{"formula": "Pt3NiAl4", "sg": "R3", "case": "neutral Al vacancy (next to 6 Al, 2 Ni and 5 Pt), under -0.5% of biaxial strain in the (0001) plane ({111} on the underlying cubic axes), 32-atom cell, from the pure elements", "xc": "PBEsol", "formation energy [eV]": 3.19}